Calculated properties

H-passivated GaN(000-1), neutral O atom on N's site, H on three top atoms in four, 1.05 nm² cell by r²SCAN+rVV10 (remark: this method missed its lab check; its electronic state is in doubt; the polar slab has an unscreened field) → segregation energy from the fifth atomic layer to the top atomic layer (a threefold site) (negative if favourable) -0.82 eV